Computed values

| Formula | Case | Functional | Remark | Result |
|---|---|---|---|---|
| clean Ru(0001) surface | reaction Si(OH)(OtBu)3 → C12H27O4Si* + H* (by O-H scission; Si(OH)(OtBu)3 = tris(tert-butoxy)(hydroxy)silane) at a full inhibitor layer of butanethiol (bound by BuSH → C4H9S* + ½ H2; 5.7 per nm²), less one molecule per cell,, 1.57 nm² cell, gas at 10 Pa | transition-state theory on optB88-vdW//r²SCAN+rVV10 | not checked against measurements; a structure isn't fully relaxed; a surface atom is drawn up, over an unknown barrier; from a constrained structure, not a true saddle; the final products' energy is unknown; the inhibitors move aside, over an unknown barrier; with estimated vibrations | log10(r_net / s⁻¹) per site at 150 °C, competing reactions neglected -60.5; log10(r_net / s⁻¹) per site at 250 °C, competing reactions neglected -49.4; log10(r_net / s⁻¹) per site at 350 °C, competing reactions neglected -41.8 |
| bare W(110) | reaction Mo(cht)(CO)3 → C10H7MoO3* + H* (by C-H scission; Mo(cht)(CO)3 = tricarbonyl(cycloheptatriene)molybdenum) at a full inhibitor layer of pyridine (bound by pyridine → C5H4N* + ½ H2; 4.7 per nm²), 1.48 nm² cell | r²SCAN+rVV10 | not checked against measurements; a product has no bond to the surface, and might desorb; the inhibitors move aside, over an unknown barrier; the reference layer relaxed to a lower form | reaction energy to the adsorbed products, relative to the separated reactants -0.13 eV |
| clean Cu(111) surface | reaction Ru(PhEt)(Et-chd) → Ru(PhEt)* + Et-chd* (Ru(PhEt)(Et-chd) = (1-ethyl-1,4-cyclohexadiene)(ethylbenzene)ruthenium) at a full inhibitor layer of pyridine (bound by pyridine → C5H4N* + ½ H2; 4.7 per nm²), less one molecule per cell,, 1.48 nm² cell | r²SCAN+rVV10 | not checked against measurements; a higher saddle may lie on the way; a spectator ligand has slipped on or left its metal; from a constrained structure, not a true saddle; the inhibitors move aside, over an unknown barrier | ETS relative to the separated reactants 2.36 eV; activation energy Ea referenced to the adsorbed state 3.29 eV; shift of the transition-state energy by the inhibitor, inhibited less uninhibited surface, each at its best site 2.64 eV |
| bare TiN(100) slab | reaction C5H7N2* + H2 → IMe + H* at a full inhibitor layer of 1,3-dimethylimidazol-2-ylidene (bound by IMe → C5H7N2* + ½ H2; 3.4 per nm²), 1.78 nm² cell | rev-vdW-DF2//r²SCAN+rVV10 | r2SCAN+rVV10 missed its lab check on layers' densities and losses | reaction energy to the adsorbed products, relative to the separated reactants 0.18 eV; ΔE_rxn (separated reactants → separated products) 1.74 eV; by-product desorption energy 1.56 eV |
| alpha-cristobalite SiO2(101) with 4.9 surface NH2 sites/nm² | tricarbonyl(trimethylenemethane)ruthenium adsorbed, 1.63 nm² cell | transition-state theory on optB88-vdW//r²SCAN+rVV10 | not checked against measurements; the slab has a lower form; the surface is metastable, as it has a lower form | Arrhenius Ea for molecular desorption at 250 °C 0.57 eV; common logarithm of k_des in s⁻¹ for the molecularly adsorbed species leaving intact at 150 °C 10.1; common logarithm of k_des in s⁻¹ for the molecularly adsorbed species leaving intact at 250 °C 11.4; common logarithm of k_des in s⁻¹ for the molecularly adsorbed species leaving intact at 350 °C 12.3; common logarithm of k_des in s⁻¹ for the molecularly adsorbed species leaving intact at 450 °C 12.9 |
| bare C54-TiSi2(001) slab | reaction Mo(PhEt)2 → C16H19Mo* + H* (by C-H scission; Mo(PhEt)2 = bis(ethylbenzene)molybdenum), 1.57 nm² cell | r²SCAN+rVV10 | this method missed its lab check on barriers; a higher saddle may lie on the way; a structure isn't fully relaxed; crowded by its periodic images; the slab has a lower form | ETS relative to the separated reactants -2.37 eV |
| clean Co(0001) surface | HfCl4 adsorbed on a full inhibitor layer of butylphosphonic acid (bound by BuPO3H2 → PC4H10O3* + ½ H2; 5.4 per nm²), less one molecule per cell,, 1.47 nm² cell | r²SCAN+rVV10 | not checked against measurements | molecular ΔE_ads (negative for binding) -0.45 eV |
| amorphous HfO2 surface with an OH density of 6.7 nm⁻² | reaction O-[C3H9Si]* + ZnEt2 → O-ZnEt* + [C3H9Si]Et (ZnEt2 = diethylzinc) at a full inhibitor layer of (dimethylamino)trimethylsilane (bound by SiMe3(NMe2) + H* → SiC3H9* + C2H7N; 2.5 per nm²), less one molecule per cell,, 1.19 nm² cell, gas at 10 Pa | transition-state theory on r²SCAN+rVV10 | not checked against measurements; one patch of a glass that a learned potential made; with estimated vibrations | log10(r_net / s⁻¹) per site at 150 °C, competing reactions neglected -13.6; log10(r_net / s⁻¹) per site at 250 °C, competing reactions neglected -11.2; log10(r_net / s⁻¹) per site at 350 °C, competing reactions neglected -9.5 |
| pristine cubic TaN(100), distorted | HfCl4 adsorbed on a full inhibitor layer of aniline (bound by aniline → C6H6N* + ½ H2; 3.9 per nm²), less one molecule per cell,, 1.54 nm² cell | transition-state theory on rev-vdW-DF2//r²SCAN+rVV10 | not checked against measurements; its electronic state is in doubt; the ideal slab's distortion is peculiar to this cell; with estimated vibrations | Arrhenius Ea for molecular desorption at 250 °C 2.45 eV; common logarithm of k_des in s⁻¹ for the molecularly adsorbed species leaving intact at 150 °C -11.2; common logarithm of k_des in s⁻¹ for the molecularly adsorbed species leaving intact at 250 °C -5.6; common logarithm of k_des in s⁻¹ for the molecularly adsorbed species leaving intact at 350 °C -1.9 |
| amorphous Si3N4, surface groups: 4.3 NH2/nm² + 4.3 NH/nm² | reaction N-H* + Hf(NMe2)4 → N-Hf(NMe2)3* + HNMe2 (Hf(NMe2)4 = tetrakis(dimethylamido)hafnium) at a full inhibitor layer of octylphosphonic acid (bound by OctPO3H2 + NH2* → PC8H18O3* + NH3; 4.3 per nm²), less one molecule per cell,, 1.16 nm² cell, gas at 10 Pa | transition-state theory on optB88-vdW//r²SCAN+rVV10 | not checked against measurements; from a constrained structure, not a true saddle; its edge-sharing tetrahedra may be unusually reactive; one patch of a glass that a learned potential made; the final products' energy is unknown; the reference layer relaxed to a lower form; the slab has a lower form; with estimated vibrations | log10(r_net / s⁻¹) per site at 150 °C, competing reactions neglected -62.0; log10(r_net / s⁻¹) per site at 250 °C, competing reactions neglected -51.4; log10(r_net / s⁻¹) per site at 350 °C, competing reactions neglected -44.2 |
| hydroxylated (0001) surface of wurtzite ZnO with 5.6 bridging OH groups per nm² | reaction [C6H5N]H* + Ru(EtCp)2 → [C6H5N]Ru(EtCp)* + EtCpH (Ru(EtCp)2 = bis(ethylcyclopentadienyl)ruthenium) at a full inhibitor layer of aniline (bound by aniline + OH* → C6H6N* + H2O; 4.9 per nm²), less one molecule per cell,, 1.44 nm² cell, gas at 10 Pa | transition-state theory on HSE06-D3(BJ)//r²SCAN+rVV10 | not checked against measurements; from a constrained structure, not a true saddle; the polar slab has an unscreened field; with estimated vibrations | log10 of the surface reaction rate constant relative to the adsorbed state, k in s⁻¹, T = 250 °C -53.8 |
| AlN(0001), with NH2 on three in four of the top Al atoms and NH3 on the rest, carrying the product of N-H* + MoOCl4 → N-MoOCl3* + HCl | reaction MoOCl3* + H2 → MoHOCl2* + HCl, 1.00 nm² cell, gas at 10 Pa | transition-state theory on r²SCAN+rVV10 | not checked against measurements; the polar slab has an unscreened field; the precursor's own reaction is doubtful | log10 of the prefactor of the reaction from the adsorbed state in s⁻¹ at 250 °C 10.7; log kb (base 10, backward reaction, s⁻¹) at 250 °C 8.4; activation energy from the local Arrhenius slope for gaseous product desorption at 250 °C 0.40 eV |